DFT results

compound, system, theory, remark, result
amorphous Ta2O5 surface bearing 4.7 OH groups per nm², "reaction O-H* + Ru(EtCp)2 → O-Ru(EtCp)* + EtCpH (Ru(EtCp)2 = bis(ethylcyclopentadienyl)ruthenium) at a full inhibitor layer of bis(dimethylamino)dimethylsilane (bound by SiMe2(NMe2)2 + H* → SiC4H12N* + C2H7N; 3.1 per nm²), 1.27 nm² cell, gas at 10 Pa", transition-state theory on rev-vdW-DF2//r2SCAN+rVV10, "not checked against measurements; from a constrained structure, not a true saddle; one patch of a glass that a learned potential made; the slab has a lower form; with estimated vibrations", "log k (base 10, k in s⁻¹) for the surface reaction from the adsorbed state at 250 °C -51.2"
amorphous HfO2 surface bearing 6.7 OH groups per nm², "reaction [C6H6N]* + HfCl4 → Cl* + [C6H6N]HfCl3 at a full inhibitor layer of aniline (bound by aniline + OH* → C6H6N* + H2O; 4.2 per nm²), less one molecule per cell,, 1.19 nm² cell, gas at 10 Pa", transition-state theory on rev-vdW-DF2//r2SCAN+rVV10, "not checked against measurements; from a constrained structure, not a true saddle; one patch of a glass that a learned potential made; the products lie above the transition state; with estimated vibrations", "log k (base 10, k in s⁻¹) for the surface reaction from the adsorbed state at 250 °C 7.1"
"SiOCH model surface of methylated a-SiO2 (2.8 Si-CH3/nm², 1.4 OH/nm²)", "reaction O-H* + Ru(tmm)(CO)3 → O-Ru(CO)3(tmm·H)* (Ru(tmm)(CO)3 = tricarbonyl(trimethylenemethane)ruthenium) at a full inhibitor layer of HCOOH (bound by HCOOH + OH* → CHO2* + H2O; 1.4 per nm²), less one molecule per cell,, 1.45 nm² cell, gas at 10 Pa", transition-state theory on rev-vdW-DF2//r2SCAN+rVV10, not checked against measurements; one patch of a glass that a learned potential made; the slab may have a lower form; with estimated vibrations, "log k (base 10, k in s⁻¹) for the surface reaction from the adsorbed state at 250 °C -11.1"
amorphous Al2O3 surface bearing 7.2 OH groups per nm², "reaction O-H* + Mo(MeCp)(CO)2(NO) → O-Mo(CO)2(NO)* + MeCpH (Mo(MeCp)(CO)2(NO) = dicarbonyl(methylcyclopentadienyl)(nitrosyl)molybdenum) at a full inhibitor layer of (dimethylamino)trimethylsilane (bound by SiMe3(NMe2) + H* → SiC3H9* + C2H7N; 2.7 per nm²), less one molecule per cell,, 1.11 nm² cell, gas at 10 Pa", transition-state theory on HSE06-D3(BJ)//r2SCAN+rVV10, not checked against measurements; an unconfirmed saddle; one patch of a glass that a learned potential made; the slab has a lower form; with estimated vibrations, "log k (base 10, k in s⁻¹) for the surface reaction from the adsorbed state at 250 °C -2.0"
bare Ru(0001), "reaction [C6H15O3Si]* + Ru(tmm)(CO)3 → [C6H15O3Si]Ru(tmm)(CO)2* + CO (Ru(tmm)(CO)3 = tricarbonyl(trimethylenemethane)ruthenium) at a full inhibitor layer of trimethoxy(propyl)silane (bound by Si(nPr)(OMe)3 → SiC6H15O3* + ½ H2; 1.9 per nm²), 1.57 nm² cell, gas at 10 Pa", transition-state theory on rev-vdW-DF2//r2SCAN+rVV10, not checked against measurements; an unconfirmed saddle; with estimated vibrations, "log k (base 10, k in s⁻¹) for the surface reaction from the adsorbed state at 250 °C -4.9"
bare Cu(111) surface, "reaction HfI4 → HfI3* + I* at a full inhibitor layer of acetic acid (bound by AcOH → C2H3O2* + ½ H2; 6.7 per nm²), 1.48 nm² cell, gas at 10 Pa", transition-state theory on optB88-vdW//r2SCAN+rVV10, "not checked against measurements; a higher saddle may lie on the way; from a constrained structure, not a true saddle; the inhibitors move aside, over an unknown barrier; the top may be a constrained point on the way into the layer; with estimated vibrations", "log k (base 10, k in s⁻¹) for the surface reaction from the adsorbed state at 250 °C 4.6"
β-Si3N4(0001) surface terminated with 6.0 OH nm⁻² and 6.0 NH nm⁻², "reaction N-H* + HfI4 → N-HfI3* + HI, 1.50 nm² cell, gas at 10 Pa", transition-state theory on ωB97M-V//r2SCAN+rVV10, r2SCAN+rVV10 missed its lab check on sticking probabilities; includes a surface proton's move; other bonds change too; the saddle may be that of another motion; the slab has a lower form; with estimated vibrations, "log k (base 10, k in s⁻¹) for the surface reaction from the adsorbed state at 250 °C -10.4"
clean (100) surface of TiN, "reaction MoF6 → MoF6* (between the inhibitors) at a full inhibitor layer of bis(dimethylamino)dimethylsilane (bound by SiMe2(NMe2)2 → SiC4H12N* + C2H6N*; 1.1 per nm²), less one molecule per cell,, 1.78 nm² cell, gas at 10 Pa", transition-state theory on optB88-vdW//r2SCAN+rVV10, "not checked against measurements; a lower path may exist; from a constrained structure, not a true saddle; the top may be a constrained point on the way into the layer; with estimated vibrations", "log k (base 10, k in s⁻¹) for the surface reaction from the adsorbed state at 400 °C -10.7"
hydroxylated monoclinic ZrO2(-111) with 4.5 bridging OH nm⁻², "reaction Ru(tmm)(CO)3 → Ru(tmm)(CO)2* + CO (Ru(tmm)(CO)3 = tricarbonyl(trimethylenemethane)ruthenium) at a full inhibitor layer of 3-hexyne (bound by hexyne + H* → C6H11*; 3.0 per nm²), less one molecule per cell,, 1.33 nm² cell, gas at 10 Pa", transition-state theory on optB88-vdW//r2SCAN+rVV10, not checked against measurements; an unconfirmed saddle; the reference layer relaxed to a lower form; with estimated vibrations, "log k (base 10, k in s⁻¹) for the surface reaction from the adsorbed state at 250 °C -6.0"
(2×1)-reconstructed Si0.5Ge0.5(100) with each dimer atom capped by one H, "reaction Ru(tmm)(CO)3 → Ru(tmm)(CO)2* + CO (Ru(tmm)(CO)3 = tricarbonyl(trimethylenemethane)ruthenium), 1.22 nm² cell, gas at 10 Pa", transition-state theory on HSE06-D3(BJ)//r2SCAN+rVV10, r2SCAN+rVV10 missed its lab check on sticking probabilities; one random arrangement of the alloy; with estimated vibrations, "log k (base 10, k in s⁻¹) for the surface reaction from the adsorbed state at 250 °C -5.7"
Cu2O(100) with 5.6 bridging OH per nm² (a model of copper's native oxide), "reaction [C4H9S]* + MoCl5 → Cl* + [C4H9S]MoCl4 at a full inhibitor layer of butanethiol (bound by BuSH + OH* → C4H9S* + H2O; 5.6 per nm²), less one molecule per cell,, 1.43 nm² cell, gas at 10 Pa", transition-state theory on rev-vdW-DF2//r2SCAN+rVV10, "not checked against measurements; from a constrained structure, not a true saddle; the products lie above the transition state; with estimated vibrations", "log k (base 10, k in s⁻¹) for the surface reaction from the adsorbed state at 400 °C 3.0"
amorphous WO3 with 4.1 OH per nm² (a model of tungsten's native oxide), "reaction O-[C5H13O2Si]* + Hf(NMe2)4 → O-Hf(NMe2)3* + [C5H13O2Si]NMe2 (Hf(NMe2)4 = tetrakis(dimethylamido)hafnium) at a full inhibitor layer of trimethoxy(propyl)silane (bound by Si(nPr)(OMe)3 + H* → SiC5H13O2* + CH4O; 2.0 per nm²), 1.46 nm² cell, gas at 10 Pa", transition-state theory on HSE06-D3(BJ)//r2SCAN+rVV10, "not checked against measurements; from a constrained structure, not a true saddle; its electronic state is in doubt; one patch of a glass that a learned potential made; with estimated vibrations", "log k (base 10, k in s⁻¹) for the surface reaction from the adsorbed state at 250 °C -10.5"
bare W(110) surface, "reaction Zr(NMe2)4 → Zr(NMe2)3* + NMe2* (Zr(NMe2)4 = tetrakis(dimethylamido)zirconium), 1.13 nm² cell, gas at 10 Pa", transition-state theory on rev-vdW-DF2//r2SCAN+rVV10, this method missed its lab check on sticking probabilities; a higher saddle may lie on the way; crowded by its periodic images; with estimated vibrations, "log k (base 10, k in s⁻¹) for the surface reaction from the adsorbed state at 250 °C 9.6"
amorphous TiO2 surface with 4.1 OH groups per nm² after Ru(tmm)(CO)3 reacts with O-H* to form O-Ru(CO)3(tmm·H)*, "reaction Ru(CO)3(tmm·H)* + H2 → Ru(CO)2(tmm·H)(H2)* + CO, 1.46 nm² cell, gas at 10 Pa", transition-state theory on HSE06-D3(BJ)//r2SCAN+rVV10, not checked against measurements; a lower path may exist; one patch of a glass that a learned potential made; with estimated vibrations, "log k (base 10, k in s⁻¹) for the surface reaction from the adsorbed state at 250 °C -1.6"